Calculated properties

r²SCAN+U run on Al4Mo2O9 (C2/m) finished: largest site-resolved magnetic moment = 1.68 μB, magnetization = 0.00 T, energy gain of the FM state over the most stable alternative spin configuration = -184 meV per magnetic atom
r²SCAN+U+rVV10 run on Na7Fe9O18 (P-1) finished: largest site-resolved magnetic moment = 4.01 μB, magnetization = 0.00 T, energy gain of the FM state over the most stable alternative spin configuration = -29 meV per magnetic atom
DFT-r2SCAN run on Cu3W2O8 (P-1) (remark: the magnetic order is undecided) finished: largest site-resolved magnetic moment = 0.67 μB, magnetization = 0.08 T, energy gain of the FM state over the most stable alternative spin configuration = 0.0 meV per magnetic atom
DFT-HSE06 run on PbLa7Cu16O32 (P1) (remark: the magnetic order is undecided) finished: largest site-resolved magnetic moment = 0.71 μB, magnetization = 0.02 T, energy gain of the FM state over the most stable alternative spin configuration = -2 meV per magnetic atom
DFT-r2SCAN run on Hf29TiO32N18 (Cm) (remark: the magnetic order is undecided) finished: largest site-resolved magnetic moment = 1.16 μB
DFT-HSE06 run on AcFeO3 (R-3c) finished: largest site-resolved magnetic moment = 3.96 μB, magnetization = 0.00 T, energy gain of the FM state over the most stable alternative spin configuration = -243 meV per magnetic atom
DFT-r2SCAN run on CsSc3Ir2Sn (I4/mmm) (remark: the magnetic order is undecided) finished: largest site-resolved magnetic moment = 0.17 μB, magnetization = 0.01 T, absolute DOS spin polarization at EF = 2 %, energy gain of the FM state over the most stable alternative spin configuration = 0.0 meV per magnetic atom
DFT-r2SCAN run on LiEuAs (Pnma) finished: largest site-resolved magnetic moment = 6.86 μB, magnetization = 1.24 T, absolute DOS spin polarization at EF = 100 %, energy gain of the FM state over the most stable alternative spin configuration = 15 meV per magnetic atom
r²SCAN+U+rVV10 run on manganese(II) hexafluoroarsenate (R-3) finished: largest site-resolved magnetic moment = 4.28 μB, magnetization = 0.00 T, energy gain of the FM state over the most stable alternative spin configuration = -1 meV per magnetic atom
DFT-r2SCAN run on TbThPd (P42/mcm) (remark: 4f moments left out; the magnetic order is undecided) finished: largest site-resolved magnetic moment = 0.06 μB, magnetization = 0.04 T, absolute DOS spin polarization at EF = 2 %
DFT-r2SCAN run on NaMg2Sc2Zr2N3 (P-3m1) (remark: the magnetic order is undecided) finished: largest site-resolved magnetic moment = 0.09 μB, magnetization = 0.04 T, absolute DOS spin polarization at EF = 12 %
DFT-r2SCAN run on EuCo5 (Pnma) finished: largest site-resolved magnetic moment = 6.81 μB, magnetization = 0.21 T, absolute DOS spin polarization at EF = 58 %, energy gain of the FM state over the most stable alternative spin configuration = -52 meV per magnetic atom
r²SCAN+U+rVV10 run on Mn13V2O30 (R-3) (remark: the magnetic order is undecided) finished: largest site-resolved magnetic moment = 3.94 μB, magnetization = 0.89 T, energy gain of the FM state over the most stable alternative spin configuration = 0.0 meV per magnetic atom
r²SCAN0 run on Ba16CuHf3O24 (P-1) (remark: the magnetic order is undecided) finished: largest site-resolved magnetic moment = 0.34 μB, magnetization = 0.01 T
DFT-r2SCAN run on Ta4MoFe (P4/mmm) finished: largest site-resolved magnetic moment = 1.64 μB, magnetization = 0.00 T, absolute DOS spin polarization at EF = 0.00 %, energy gain of the FM state over the most stable alternative spin configuration = -8 meV per magnetic atom
DFT-r2SCAN run on Co5As (P4/mmm) finished: largest site-resolved magnetic moment = 1.99 μB, magnetization = 1.24 T, absolute DOS spin polarization at EF = 59 %, energy gain of the FM state over the most stable alternative spin configuration = 5 meV per magnetic atom
DFT-r2SCAN run on KNb2O5 (Cmcm) (remark: the magnetic order is undecided) finished: largest site-resolved magnetic moment = 0.41 μB, magnetization = 0.09 T, absolute DOS spin polarization at EF = 68 %, energy gain of the FM state over the most stable alternative spin configuration = 0.0 meV per magnetic atom
DFT-r2SCAN run on LiIrTeO6 (P-31c) finished: largest site-resolved magnetic moment = 0.79 μB, magnetization = 0.00 T, absolute DOS spin polarization at EF = 0.00 %, energy gain of the FM state over the most stable alternative spin configuration = -5 meV per magnetic atom
r²SCANh run on Mg8Hg3TcTe12 (P1) finished: largest site-resolved magnetic moment = 3.63 μB, magnetization = 0.00 T, energy gain of the FM state over the most stable alternative spin configuration = -1 meV per magnetic atom
r²SCANh run on Ba6SrCuSn8O24 (Cm) (remark: the magnetic order is undecided) finished: largest site-resolved magnetic moment = 0.67 μB, magnetization = 0.02 T, energy gain of the FM state over the most stable alternative spin configuration = 0.0 meV per magnetic atom
DFT-r2SCAN run on Sc3Fe5Co (P-3m1) finished: largest site-resolved magnetic moment = 2.61 μB, magnetization = 0.91 T, absolute DOS spin polarization at EF = 16 %, energy gain of the FM state over the most stable alternative spin configuration = 143 meV per magnetic atom
DFT-HSE06 run on cubic LaCuO3 finished: largest site-resolved magnetic moment = 0.98 μB, magnetization = 0.00 T
DFT-r2SCAN run on K3YIr6O19 (R3) finished: largest site-resolved magnetic moment = 0.49 μB, magnetization = 0.00 T, absolute DOS spin polarization at EF = 0.00 %, energy gain of the FM state over the most stable alternative spin configuration = -9 meV per magnetic atom
DFT-r2SCAN run on NaCa14B5N15 (P4/m) (remark: the magnetic order is undecided) finished: largest site-resolved magnetic moment = 0.69 μB, magnetization = 0.01 T, absolute DOS spin polarization at EF = 26 %
DFT-r2SCAN run on Y4Rh3Pd9 (Pm-3m) finished: largest site-resolved magnetic moment = 0.56 μB, magnetization = 0.00 T, absolute DOS spin polarization at EF = 0.00 %, energy gain of the FM state over the most stable alternative spin configuration = -5 meV per magnetic atom
r²SCAN+rVV10 run on CaLaMgFeO6 (Pc) finished: largest site-resolved magnetic moment = 2.35 μB, magnetization = 0.00 T, energy gain of the FM state over the most stable alternative spin configuration = -11 meV per magnetic atom
r²SCAN+U run on Li3Cr2(AsO4)3 (Ia-3d) finished: largest site-resolved magnetic moment = 2.43 μB, magnetization = 0.00 T, energy gain of the FM state over the most stable alternative spin configuration = -4 meV per magnetic atom
DFT-r2SCAN run on CsThCo4Ge4 (P4/mmm) finished: largest site-resolved magnetic moment = 1.31 μB, magnetization = 0.00 T, absolute DOS spin polarization at EF = 0.00 %, energy gain of the FM state over the most stable alternative spin configuration = -27 meV per magnetic atom
DFT-HSE06 run on Ni2FeTaO6 (R3) finished: largest site-resolved magnetic moment = 3.91 μB, magnetization = 0.11 T, energy gain of the FM state over the most stable alternative spin configuration = -63 meV per magnetic atom
DFT-r2SCAN run on Ba3Sr2BiCuTi5O18 (P3m1) finished: largest site-resolved magnetic moment = 1.02 μB, magnetization = 0.00 T, energy gain of the FM state over the most stable alternative spin configuration = -5.4 meV per magnetic atom
DFT-r2SCAN run on NaAg16Hg6RuSi8O32 (C2) (remark: the magnetic order is undecided) finished: largest site-resolved magnetic moment = 1.72 μB, magnetization = 0.04 T, energy gain of the FM state over the most stable alternative spin configuration = 0.0 meV per magnetic atom
DFT-r2SCAN run on NiRh2 (Immm) finished: largest site-resolved magnetic moment = 0.82 μB, magnetization = 0.51 T, absolute DOS spin polarization at EF = 21 %, energy gain of the FM state over the most stable alternative spin configuration = 6 meV per magnetic atom